β-magnesium orthosilicate; G0W0@r²SCAN, before the exciton; computed G0W0 band gap without excitonic effects: 8.36 eV
Mg3Si4H4Br6 (P-3m1); G0W0@r²SCAN, before the exciton; computed G0W0 band gap without excitonic effects: 3.60 eV
PbGe2O5 (P21/c); G0W0@r²SCAN, before the exciton; computed G0W0 band gap without excitonic effects: 5.43 eV
Na3As (sodium arsenide) (P6_3cm); G0W0@r²SCAN, before the exciton; computed G0W0 band gap without excitonic effects: 1.10 eV
TlCa5Ge9O24 (Cm); G0W0@r²SCAN, before the exciton; computed G0W0 band gap without excitonic effects: 2.57 eV
Sr3CaSe4 (Cmmm); G0W0@r²SCAN, before the exciton; computed G0W0 band gap without excitonic effects: 3.97 eV
Cs2KB6O10Br (Cm); G0W0@r²SCAN, before the exciton; computed G0W0 band gap without excitonic effects: 8.24 eV
Li2Mg5In2O9 (Cm); G0W0@r²SCAN, before the exciton; computed G0W0 band gap without excitonic effects: 5.65 eV
Hf7TiO16 (P-1); G0W0@r²SCAN, before the exciton; computed G0W0 band gap without excitonic effects: 4.95 eV
Mg4CdO5 (C2/m); G0W0@r²SCAN, before the exciton; computed G0W0 band gap without excitonic effects: 5.45 eV
TiSn2O6 (Pbcn); G0W0@r²SCAN, before the exciton; computed G0W0 band gap without excitonic effects: 4.49 eV
Al2CS (Pna2_1); G0W0@r²SCAN, before the exciton; computed G0W0 band gap without excitonic effects: 4.13 eV